DFT results

PET-MAD-S 1.6 (machine-learned potential) gives hexagonal Ti<sub>3</sub>C<sub>2</sub>P [P6<sub>3</sub>/mmc] an elastic constant C44 of 182.1 GPa, a Poisson's ratio (Hill average) of 0.199, a longitudinal speed of sound in a polycrystal of 9.211 km/s, a transverse speed of sound in a polycrystal of 5.648 km/s and an elastic Debye temperature of 816.8 K.